Computed values

Formula; System; Theory; Remark; Result
substitutional nitrogen impurity (N_O) in amorphous InGaZnO₄ prepared by melt quenching at 3 K/ps; on a threefold-coordinated O site with In neighbors at 2.06, 2.09 and 2.10 Å in the pristine host; HSE06 (relaxed in HSE06); "a learned potential made the glass; not checked against measurements, and a related check on crystals missed; one site in one model"; "O vacancy filling energy relative to ½N₂ (q = 0 empty, q = -1 filled, EF at the CBM, negative if exothermic) 0.86 eV; O vacancy filling energy relative to ½N₂ (q = +2 empty, q = -1 filled, EF at the CBM, negative if exothermic) -0.01 eV"
F on O's site in amorphous Ga-Zn oxide (Ga:Zn = 2:1); at an O site originally bonded to Ga at 1.86 Å, Ga at 1.92 Å, Ga at 2.02 Å; HSE06 (relaxed in HSE06); "a learned potential made the glass; not checked against measurements; one site in one model"; "O vacancy filling energy relative to ½F₂ (q = 0 empty, q = +1 filled, EF at the CBM, negative if exothermic) -4.34 eV; O vacancy filling energy relative to ½F₂ (q = +2 empty, q = +1 filled, EF at the CBM, negative if exothermic) -4.78 eV"